DFT results

formula & symmetry & case & method & result \\
\hline
trigonal HfSnSe2Te2 & P-3m1 & - & HSE06+D3(BJ) & lowest optical phonon at the zone centre (negative if imaginary) 29.69 cm⁻¹ \\
tetragonal MgYIn2O & P4/mmm & - & DFT-r2SCAN & volume 21.9 Å³ per atom \\
orthorhombic Cu2HgGeSe2Te2 & Fmm2 & - & PET-MAD-S 1.6 (machine-learned potential) & shear modulus (Hill average) 20.91 GPa; Young's modulus (Hill average) 55.59 GPa; Poisson's ratio (Hill average) 0.329; longitudinal speed of sound in a polycrystal 3.554 km/s; transverse speed of sound in a polycrystal 1.794 km/s; elastic Debye temperature 202.2 K \\
tetragonal SrFeIrP2 & I-4m2 & - & DFT-HSE06 & energy of formation -0.66 eV per atom \\
tetragonal B3N2As & I-4m2 & uniaxial strain ε = -2.4% along [001] & GFN1-xTB (tight binding) & volume 8.1 Å³ per atom \\
In5PSb4 & R3m & - & PET-OMAD-S (machine-learned potential) & shear modulus (Hill average) 20.50 GPa; Young's modulus (Hill average) 53.22 GPa; elastic constant C11 74.43 GPa; elastic constant C12 28.67 GPa; elastic constant C13 26.96 GPa; elastic constant C33 81.85 GPa \\
Zn6GeO8 & Fm-3m & - & MACE-MPA-0 (machine-learned potential) & energy of formation -1.53 eV per atom \\
ScRuCo2C & P4/mmm & +2% biaxial strain in the (001) plane & DFT-r2SCAN & lattice constant a 3.914 Å; lattice constant c 3.991 Å; density 7.494 g/cm³; mean distance to the nearest neighbour 2.127 Å; shortest distance from Ru to its first shell of neighbours 1.996 Å; longest distance from Ru to its first shell of neighbours 1.996 Å \\